Calculated properties

Crystal  Symmetry  Case  Theory  Remark  Result
NbVRh2In  I4mm  -  rev-vdW-DF2  doubtful: the average over energy may be far from the value at the Fermi level itself, and can even change the other way  electronic DOS in a window of about ±0.4 eV centered on the Fermi energy 0.841 states/eV per atom
A15 V3Au  -  rhodium dopant on a vanadium site (Rh_V), 1 in 24  DFT-PBEsol  -  electronic DOS in a window of about ±0.4 eV centered on the Fermi energy 1.313 states/eV per atom
PtZn3  Pmmn  Pd substituting for Pt, 1 in 8  DFT-HSE06  -  electronic DOS in a window of about ±0.4 eV centered on the Fermi energy 0.228 states/eV per atom
tetragonal Zr3In2Al  #123  thallium dopant on an aluminum site (Tl_Al), 1 in 4  r2SCAN+SOC  -  electronic DOS in a window of about ±0.4 eV centered on the Fermi energy 0.607 states/eV per atom
trigonal TiMoSe2Te2  #156  -  DFT (LDA)  -  electronic DOS in a window of about ±0.4 eV centered on the Fermi energy 0.416 states/eV per atom
hexagonal PdAg3  #194  platinum dopant on a silver site (Pt_Ag), 1 in 18  AM05  -  electronic DOS in a window of about ±0.4 eV centered on the Fermi energy 0.334 states/eV per atom
In4GaAlSb6  Pmm2  Mg substituting for In (site 2 of 4), 1 in 8  DFT (LDA)  doubtful  electronic DOS in a window of about ±0.4 eV centered on the Fermi energy 0.428 states/eV per atom
cubic MgCo  #227  neutral magnesium vacancy (V_Mg), 24-atom cell  DFT-HSE06  doubtful: the cells may differ in a second way, such as a distortion that only some of them made, so their differences needn't come from the stated change  electronic DOS in a window of about ±0.4 eV centered on the Fermi energy 0.295 states/eV per atom; degree of spin polarisation around E_F -10.23 %